tetragonal AlNaSe2 [I-42d] by r2SCAN => pressure coefficient of the highest zone-center phonon frequency 9.74 cm⁻¹ per GPa, mode Grüneisen parameter of the highest-frequency zone-center phonon 0.72, pressure coefficient of the highest-frequency Raman mode 9.74 cm⁻¹ per GPa, smallest zone-centre mode Grüneisen parameter γi (ω > 50 cm⁻¹) -0.47, bulk modulus K under hydrostatic loading 28 GPa, maximum phonon frequency ω_max at the Gamma point (no NAC) 381 1/cm
monoclinic ordered Ga0.5Al0.5Te2 [Cm] by HSE06+D3 => formation energy -0.3 eV per atom
rhombohedral MgPb2TeO6 [R3] by r2SCAN => density 8.57 g/cm3, E_hull (compound itself excluded from the hull) 2 meV atom⁻¹, cohesion energy 4.28 eV per atom
Ba2Tl3Al [P3m1] by r2SCAN => average volume per atom 33 A^3/atom